Simulation summary

formula	symmetry	method	shortest P nearest-neighbour distance [Å]	largest P–ligand distance in the first coordination shell [Å]
In<sub>3</sub>N<sub>2</sub>P	Cm	PBE	2.456	2.539
Ta3Nb3As2P4	Cm	PBE	2.527	2.575
Al<sub>6</sub>N<sub>5</sub>P	Cm	PBE	2.194	2.249
CuP<sub>2</sub>	P2<sub>1</sub>/c	PBE	2.208	2.486
SnPSe<sub>3</sub>	P2<sub>1</sub>/c	PBE	2.204	2.262